First-principles data

Compound  System  Method  Remark  Result
an extra Ca atom in amorphous sp²-bonded BN  charge 0, mean over cells' lowest sites  HSE06 on r²SCAN geometries  not checked against measurements; the glass is a bond-switching model; the guest binds to a flaw of the glass in some cells; the glass settled further in some cells; this method may prefer other sites  E_sol (ref. free Ca atom) -4.17 eV
the gas-phase addition MoOCl3 + H2O → Mo(OH)2Cl3  -  PW6B95-D3(BJ)//ωB97X-D3(BJ)  not checked against measurements  enthalpic barrier at 298 K from infinitely separated reactants along the doublet reaction path 75.0 kJ/mol